Calculated properties

Task: estimate the rev-vdW-DF2 result for an ordered monolayer of the alcohol C4H10O (R-OH → RO* + H*, R = butyl, H* on a surface anion) on bare tetragonal SrTiO3(001), TiO2-ended (4.95 molecules per nm², 3 per cell) (remark: not checked against measurements; protons moved, so the layer isn't quite the equation's product).
Answer: average reaction energy per adsorbate (uncoated surface and gas as reference, negative = favourable) -1.59 eV and area-normalised energy of reaction between the uncoated substrate and the vapour (negative when exothermic) -7.9 eV/nm²

Q: What does r2SCAN+rVV10 give for one triplet O2 molecule in non-crystalline Nb₂O₅ (at one cell's bottleneck, in a ring of 5 Nb and 5 O atoms, centred 2.16 Å from the nearest atom of the undisturbed glass, closest contact O to O 2.47 Å) (remark: not checked against measurements; a learned potential made the glass; the search can miss sites where the gas takes an electron or reacts)?
A: The permeation energy barrier ΔE_perm (top of the easiest pathway through the glass, with the free gas as zero) is 1.29 eV, the activation energy for diffusion, from the most stable site to the top of the easiest path through the glass is 1.45 eV and the change in the permeation barrier due to zero-point motion is 0.06 eV.

Q: What does rev-vdW-DF2 give for subsurface interstitial P under the Si-terminated IrSi(011) surface (axes b < a < c, 1.3 P atoms/nm², most stable site 2.15 to 4.3 Å deep) (remark: a whole plane shifted sideways, so it may depend on the slab's size)?
A: The Δr_max (host atoms) is 0.93 Å and the host-lattice strain energy is 3.26 eV.

Task: estimate the transition-state theory on rev-vdW-DF2//r2SCAN+rVV10 result for the ligand transfer F* + Al(CH3)3 → CH3* + AlF(CH3)2, which hands CH3 to a top Al atom (originally bonded to 3 O and 3 F; already with 1 CH3 in place of as many F) on fluorinated α-Al2O3(0001), with 15.3 F per nm² (1.37 nm² cell) (remark: r2SCAN+rVV10 missed its lab check on barriers; a surface atom is also pulled from its site; other bonds change too; the products lie above the transition state).
Answer: log10 of the rate constant (s⁻¹) from the adsorbed state at 150 °C -11.5, log10 of the rate constant (s⁻¹) from the adsorbed state at 250 °C -6.8 and log10 of the rate constant (s⁻¹) from the adsorbed state at 350 °C -3.7

Q: What does PBEsol give for an individual Mo adatom on Al(111) at +1.5% (tensile) in-plane biaxial strain (remark: not checked against measurements; functionals disagree on its spin)?
A: The E_a for hopping along the fast-diffusion direction is 0.486 eV and the surface exchange barrier is 0.126 eV.

Q: What does rev-vdW-DF2 with HSE06 band edges give for Au_{In} in In₃AlAs₄ in P-43m (ordered structure, atoms exchanged with the bulk elements) (remark: not checked against measurements)?
A: The formation energy with the Fermi level at midgap is 1.61 eV and the preferred defect charge q with the electron chemical potential at mid-gap is 0.00 e.

Task: estimate the DD-RSH-CAM result for Zn_{Ti} in rhombohedral BaTiO₃ (remark: a charge may not be stable).
Answer: charge-state transition level (+/2+) under the CBM 4.26 eV and charge-state transition level (0/+) under the CBM 4.04 eV

Task: estimate the r²SCAN result for the 3C polytype of SiC (F-43m) with vanadium substituting for 3.12% of the silicon at a dopant density of 1.5×10²¹ cm⁻³ (periodic array of neutral dopants, at the undoped r2SCAN lattice, a competing form, site symmetry -43m) (remark: not checked against measurements).
Answer: energy relative to the preferred configuration with -42m site symmetry 0.12 eV, mean radius R_1 of the first coordination shell of V 1.963 Å, displacement Δr of V relative to the host lattice site 0.00 Å and magnetic moment per dopant atom 1 Bohr magnetons

Task: estimate the HSE06 ΔSCF result for a Si atom (bonded to 4 Si at 2.36 to 2.38 Å; 5.6 Å from the defect's centre; 1.7 Å into the Si from the Si/SiO2 interface at the channel's upper face) at interstitial H (charge 0; spin moment 1 μB; 1.4 Å into the amorphous SiO2 from the Si/SiO2 interface at the channel's upper face) in a stack of film of HfO₂ on SiO₂-covered Si(001) (remark: atoms' shifts narrowly missed their lab check; one small model of the interface; the mean of any spin-split line; the frozen core made Si's shifts 12% too large in test molecules).
Answer: XPS binding-energy shift of Si 2p from the same atom's defect-free value 0.00 eV

Task: estimate the HSE06 result for substitutional N on an O site near the amorphous Al₂O₃/amorphous InGa₃Zn₂O₈ interface (z = 0.2 Å into a-InGa₃Zn₂O₈ (z = 0 at interface 1), bonding neighbors: 1 Al, 1 Ga, 1 Zn) (remark: one site in one model; the glass itself may hold the carrier; a nearby site is lower; a lower state of another sort isn't counted; includes a wider rearrangement of the stack; not converged with the cell's size; an unsure charge correction; its depth differs with its charge; this method missed its lab check; includes rebonding).
Answer: E − E_V of amorphous InGa₃Zn₂O₈ for the vertical +5 → +4 transition 2.26 eV, structural relaxation energy after vertical charging, q = +5 to q = +4 1.70 eV and ΔQ between the relaxed geometries of charge states +5 and +4 6.2 amu^½ Å

Q: What does rev-vdW-DF2 give for the band of the bend of OH bonded to Hf and Zn (the lower in wavenumber of 2 such; one mode per cell) at the reacting site after the step O-H* + HfCl4 → O-HfCl3* + HCl on hydroxylated (0001) face of wurtzite-phase ZnO with bridging OH at an areal density of 5.6 nm⁻² (simulation cell of 1.1 nm²) (remark: such values missed their lab check in r2SCAN+rVV10; the slab has an unscreened polarization field; the product may have lower forms)?
A: The ν̃_harm is 1161 cm^-1.

Task: estimate the TASK on r2SCAN geometries result for ZnO (P63mc) with Mn on 6.25% of the Zn sites (2.6×10²¹ cm⁻³) (periodic array of neutral dopants, at the undoped r2SCAN lattice, no spin-orbit coupling) (remark: not checked against measurements; the valence band edge is ill-defined).
Answer: energy shift on doping of the lowest component of the split valence band maximum in the majority-spin channel -0.186 eV, spectral weight of the lowest level of the split valence band edge (majority spin) 11 %, ΔE on doping, 2nd-lowest split VBM level (majority spin) -0.112 eV, majority-spin spectral weight carried by the second-lowest level arising from the splitting of the valence band maximum (VBM) 54 %, shift on doping of the third-lowest level into which the valence band edge splits, majority spin 0.940 eV and spectral weight of the third-lowest level into which the valence band edge splits, majority spin 27 %

Task: estimate the ωB97X-D3(BJ) result for the abstraction reaction SiH₃N(CH₃)₂ + CF₃ → SiH₂N(CH₃)₂ + CHF₃ in the gas phase.
Answer: change in entropy from reactants to products at 298 K and 1 bar -4.7 J/(mol K) and ΣZPE(products) − ΣZPE(reactants) 9.6 kJ mol⁻¹

Task: estimate the optB88-vdW//rev-vdW-DF2 result for the reaction CHCC* → CCC* + H* on Al/Cu-terminated η2-CuAl(001) (axes b < c < a) (remark: not checked against measurements).
Answer: surface reaction energy ΔE, each adsorbate in its own cell 1.38 eV

Q: What does DD-PBE0 on HSE06 geometries give for W_{Si} in 3C-SiC (3C polytype, charge 0, spin 1, about Td symmetry, nucleus: C with 3 Si at 1.87 Å and 1 W at 2.03 Å, 2.03 Å from the atom with the most spin, mean of 4 alike)?
A: The isotropic ¹³C hyperfine coupling constant is -13.0 MHz, the axial component b of the carbon-13 hyperfine tensor (A∥ = a + 2b) is -0.14 MHz and the net spin within the atom's Voronoi cell is 0.052 electrons.

Q: What does r2SCAN with HSE06 band edges give for Auᵢ in ScAl₇N₈ in Cm (ordered alloy) (remark: a lower state may be missing; such peaks were too low in GaN)?
A: The peak photon energy emitted if hole capture by the -1 charge state is radiative is 3.03 eV.

Q: What does r²SCAN give for Y_W substitutional defect in amorphous Ni₅₅W₄₅ (mean value over the sites sampled) (remark: a learned potential made the glass)?
A: The Bader charge on the Y atom is 1.50 e, the Bader region volume of the Y atom is 13.1 Å3, the Y magnetic moment is 0 Bohr magnetons and the minimum interatomic distance to Y is 2.59 Å.

Task: estimate the G0W0@ωB97X-D3(BJ)//ωB97X-D3(BJ) result for gaseous GaMe3(thf) (name: trimethyl(tetrahydrofuran)gallium).
Answer: binding energy of the occupied level numbered 1 from the HOMO, degenerate sets counted once 9.0 eV

Task: estimate the HSE06-D3(BJ)//r2SCAN+rVV10 result for the etch step (*Si)2(*SiH)Si• + Cl2(g) → (*Si)2(*SiH)SiCl + Cl(g) (the dangling bond taking Cl from Cl2) on (2×1)-reconstructed Si(100) surface with each dimer atom capped by a single H (in-plane cell area of 1.18 nm²) (remark: this method missed its lab check on barriers; its electronic state is in doubt; semilocal DFT tends to lower or remove radicals' barriers; without the halogen atom's spin-orbit coupling).
Answer: transition-state energy relative to the separated reactants -0.08 eV

Q: What does r²SCAN give for an O atom (bonded to 3 Ga; 3.58 Å from the defect) at an O vacancy holding one H (charge +1; as H on metal; the missing O was bonded to 3 Ga; nearest metals Ga at 1.6 Å, Ga at 1.9 Å, Ga at 3.0 Å, Ga at 3.2 Å and Ga at 3.6 Å) in amorphous Ga-Zn oxide (Ga:Zn = 5:1) (remark: such values missed their lab check; a learned potential made the glass; includes a lasting rearrangement of the glass; the sign means little, as η is near 1)?
A: The ¹⁷O C_Q is 5.02 MHz and the η_Q is 0.90.

Task: estimate the r²SCAN result for an In atom (bonded to 6 O; to 7 O without the defect; 3.42 Å from the defect) at an O vacancy holding one H (charge +1; as H on metal; the missing O was bonded to 3 In and 1 Zn; nearest metals In at 1.8 Å, In at 2.0 Å, Zn at 2.2 Å, In at 2.4 Å and In at 3.4 Å) in a-InZnO (In:Zn = 5:1) (remark: not checked against measurements; a learned potential made the glass; includes a lasting rearrangement of the glass; without the cell's charged background, about 0.2 eV higher per unit of positive charge; with the core hole its sign may differ).
Answer: ΔE_B(In 1s, initial state) with respect to the pristine-film In average 0.25 eV and ΔE_B(In 1s, initial state) with respect to the same site in the defect-free cell 0.00 eV

Task: estimate the r2SCAN+rVV10 result for a neutral N atom on Ge's site in bare Ge(001)-2×1 surface (surface supercell of 1.28 nm²).
Answer: average N bond length to host neighbours, layer 9 2.13 Å

Q: What does RPBE//rev-vdW-DF2 give for the elementary step CH₃CH₂I* → CH₃CHI* + H* on CH₃-covered Ru(0001) with 5.9 preadsorbed CH₃ per nm² (A = 1.02 nm²) (remark: the barrier may be too high, as the path starts above the reactants' lowest state; any barrier to entering the layer is left out)?
A: The transition-state energy referenced to the vapour-phase reactant is 1.53 eV.

Q: What does PBEsol on HSE06 geometries give for the (S_{O} + Zr_{Hf}) complex in baddeleyite-type HfO₂ (charge -1, spin 1/2, on the O site with 3 Hf at a mean 2.08 Å, about C1 symmetry, nucleus: Hf with 7 O at 2.05 to 2.27 Å, 3.16 Å from the atom with the most spin)?
A: The net spin within the atom's Voronoi cell is 0.112 electrons.

Task: estimate the r²SCAN result for Ar trapped at a vacancy of Ni in Ni2Al3 in P-3m1 (Ar next to 6 Al and 1 Ni, host Al displaced off the lattice sites).
Answer: d_min(Ar-Al) 2.45 Å, d_min(Ar-Ni) 2.90 Å, Ar–vacancy distance (vacancy on the nearest ideal Al site) 1.19 Å and d(Ar–nearest vacant Ni site) 1.4 Å

Q: What does ωB97M-V/SMD//B3LYP-D4 with 12 explicit outer waters plus a DLPNO-CCSD(T) correction found without them give for the aqueous equilibrium [Sn(OH)6]²⁻ + C2H5NO2 ⇌ [Sn(C2H4NO2)(OH)5]²⁻ + H2O (ligand, in any protonation state: glycinate) (remark: not checked against measurements, and ωB97M-V/SMD's mean absolute error on binding constants is 2.5 log units)?
A: The log K value for the reaction at 25 °C is 1.1.

Q: What does r²SCAN give for hafnium diffusion via vacancies in V₂N in P-31m (on the V sublattice, in a pair with one V vacancy) (remark: not checked against measurements; activation energies built on it missed their lab check)?
A: The migration energy for three-dimensional diffusion is 2.61 eV and the maximum saddle-point energy of the dopant-moving jumps, with the lowest dopant–vacancy pair as zero is 2.08 eV.

Q: What does r²SCAN give for nitrogen vacancy (V_N) in the vicinity of the Al₂SiO₅/GaN(0001) interface (3.5 Å into the GaN from interface 2, the N face, (000-1), of GaN against Al2SiO5, at a site bonded to 4 Ga, Fermi level at the VBM of GaN, against N2 molecules) (remark: one site in one model; not converged with the cell's size; an unsure charge correction; not checked against measurements)?
A: The formation energy for a defect charge of +3 is -0.09 eV and the formation energy for a defect charge of +2 is 0.90 eV.

Task: estimate the ωB97M-V/SMD//B3LYP-D4 result for the aqueous cleavage of the Si-O bond of Si(OH)F2-OH by H3PO4 with H3O⁺ (3 further explicit waters, etchant at 1 mol/L, its parts already together, associative path) (remark: this method missed its lab check).
Answer: electronic part (gas phase) of the Gibbs activation barrier at 25 °C 9.1 kJ mol⁻¹, implicit solvation contribution to the free energy barrier at 25 °C -36.9 kJ mol⁻¹, ΔZPE‡ at 25 °C 13.0 kJ mol⁻¹, finite-temperature enthalpy correction to the Gibbs free energy barrier (without ZPVE) at 25 °C -5.5 kJ mol⁻¹ and entropic contribution (−TΔS‡) to the Gibbs free energy of activation at 25 °C 65.7 kJ mol⁻¹

Q: What does LAK on r2SCAN geometries give for a Ga atom (bonded to 6 O; to 5 O without the defect; 2.66 Å from the defect) at interstitial H (charge +1; as a hydroxyl; nearest metals Ga at 2.7 Å, In at 2.7 Å, In at 2.8 Å, In at 2.9 Å and In at 3.0 Å) in non-crystalline In–Ga–Zn oxide with [In]:[Ga]:[Zn] = 4:1:1 (remark: such values missed their lab check; a learned potential made the glass; includes a lasting rearrangement of the glass)?
A: The ⁷¹Ga quadrupole coupling C_Q (eQV_zz/h) is 7.1 MHz.

Q: What does HSE06 give for Sn_{Hf} in zircon-type HfSiO₄ (charge -1, spin 1/2, about D2d symmetry, nucleus: Hf with 8 O at 2.08 to 2.32 Å, 3.61 Å from the atom with the most spin, mean of 4 alike) (remark: this charge is never the stable one; the isotropic part lacks core polarization)?
A: The principal component of A(¹⁷⁷Hf) with the smallest absolute value is -1.57 MHz, the ¹⁷⁷Hf A-tensor eigenvalue of intermediate magnitude is -1.63 MHz and the principal component of A(¹⁷⁷Hf) with the largest absolute value is -1.66 MHz.

Task: estimate the RPBE + harmonic transition-state theory on rescaled r2SCAN geometries and vibrations result for iodine hopping between interstitial positions in Ni₃Si in Pm-3m (in its equilibrium configuration I kicks out a host Si atom and occupies its site) (remark: not checked against measurements; the lowest interstitial has a host atom off its site, which may take a high barrier to reach; the whole cell distorts with the interstitial, so it may depend much on the cell's size; the small cell strains the interstitial, raising its energy; the small cell strains the saddle, raising its energy; one saddle of the network is mostly a move of host atoms, with an assumed prefactor; a lower path may have been missed; most of the impurity would be trapped at vacancies, so a measured diffusivity would be lower; reaching this path from the most stable site may cost more).
Answer: log₁₀[D(100 °C)/(m² s⁻¹)] -32.1, log₁₀[D(400 °C)/(m² s⁻¹)] -21.4, log₁₀[D(800 °C)/(m² s⁻¹)] -16.4, apparent activation energy of the diffusion coefficient at 400 °C 1.78 eV and common logarithm of the diffusion frequency factor D₀ in m²/s at 400 °C -8.1